DFT results

| Compound | Symmetry | Case | Theory | Remark | Result |
|---|---|---|---|---|---|
| Li2AgCl3 | C2/m | - | SevenNet-0+D3(BJ) (machine-learned potential) | - | K0 45 GPa |
| PrN2 | Fm-3m | at 6 gigapascals | DFT-PBEsol | - | mean atomic volume 15 Å^3/atom |
| Ag2PdP2O7 | C2/c | - | DFT-PBE | - | shortest O nearest-neighbour distance 1.512 Å; longest O–X distance (X = first-shell neighbor) 1.625 Å |
| Li3BaGaTe4 | P-43m | cell parameters taken from Li3SrGaTe4 | PET-OMAD-S (machine-learned potential) | without LO-TO splitting | highest optical phonon frequency at Γ 368 cm-1 |
| ordered Sn0.25Ge0.75O2 | C2/m | - | HSE06@PBE | - | calculated Eg^dir 3.407 eV |
| HfZr2TiO8 | C222 | ε_biax = +2% in the (001) plane | DFT-r2SCAN | - | CBM effective mass 1.01 m₀ |
| MnCoTe2 | Pmma | ε_biax = -2% in the (001) plane | DFT-PBEsol | - | longest Te–X distance (X = first-shell neighbor) 2.682 Å; out-of-plane strain normal to (001) 1.111 % |
| GaSe | - | free-standing 2D crystal | rSCAN | - | calculated Eg^dir 2.475 eV |